Computed values

Q: What does PET-MAD-S 1.6 (machine-learned potential) give for Al$_{9}$NbTi$_{2}$ in C2/m, No. 12 (+3% (001) biaxial strain, out-of-plane dimension fixed)?
A: The strain-induced change in total energy is 21.66 meV atom⁻¹ and the avg. in-plane stress (+ = tension) is 7.007 GPa.

Q: What does PET-OMAD-S (machine-learned potential) give for NPtTi$_{2}$V in P4/mmm, No. 123 (-1.5% (110) biaxial strain, out-of-plane dimension fixed)?
A: The strain-induced change in total energy is 9.356 meV atom⁻¹ and the avg. in-plane stress (+ = tension) is -8.123 GPa.

Task: estimate the PBEsol+D3 result for CsKTeF6 in P312 (+2.4% shear strain between [0001] and [11-20]).
Answer: strain-induced change in total energy 0.366 meV atom⁻¹ and shear stress σ$_{s}$ 0.213 GPa

Q: What does EAM (force field) give for Mo$_{2}$W$_{3}$ in Fmmm, No. 69 ([001] axis strained uniaxially by -0.75%)?
A: The strain-induced change in total energy is 1.042 meV atom⁻¹ and the uniaxial stress σ (positive in tension) is -2.807 GPa.

Task: estimate the GGA-PBEsol result for In3AlP2Sb2 in P3m1 (+0.5% biaxial strain in the (10-10) plane).
Answer: strain-induced change in total energy 0.377 meV atom⁻¹ and avg. in-plane stress (+ = tension) 0.472 GPa

Q: What does MEAM (force field) give for Mn7Ni in Pmmm (+1.5% biaxial strain in the (001) plane)?
A: The strain-induced change in total energy is 1.972 meV atom⁻¹ and the avg. in-plane stress (+ = tension) is 1.653 GPa.

Q: What does SCAN+rVV10 give for FePt4Zn in P4/mmm (-1.5% biaxial strain in the (001) plane) (remark: doubtful)?
A: The strain-induced change in total energy is 6.584 meV atom⁻¹.

Q: What does SevenNet-0 (machine-learned potential) give for Co$_{2}$NiPtTi$_{2}$W$_{2}$ in Cmmm, No. 65 ((001)-plane biaxial strain: +1%)?
A: The strain-induced change in total energy is 2.468 meV atom⁻¹ and the avg. in-plane stress (+ = tension) is 2.756 GPa.

Q: What does MACE-MPA-0 (machine-learned potential) give for diniobium carbide in P-3m1, No. 164 ((11-20)-plane biaxial strain: -1%)?
A: The strain-induced change in total energy is 3.679 meV atom⁻¹ and the avg. in-plane stress (+ = tension) is -4.292 GPa.

Task: estimate the MS-PBEl result for CdHg$_{3}$S$_{2}$Te$_{2}$ in R3m, No. 160 ([1-100] axis strained uniaxially by +1%).
Answer: strain-induced change in total energy 0.270 meV atom⁻¹ and uniaxial stress σ (positive in tension) 0.366 GPa

Q: What does PET-OMat-S (machine-learned potential) give for Y3SiN in Cmcm (+0.5% biaxial strain in the (001) plane)?
A: The strain-induced change in total energy is 0.435 meV atom⁻¹ and the avg. in-plane stress (+ = tension) is 0.669 GPa.

Q: What does LDA give for BrCa$_{2}$H$_{3}$ in P-3m1, No. 164 ([0001] axis strained uniaxially by +1.6%)?
A: The strain-induced change in total energy is 0.737 meV atom⁻¹ and the uniaxial stress σ (positive in tension) is 1.410 GPa.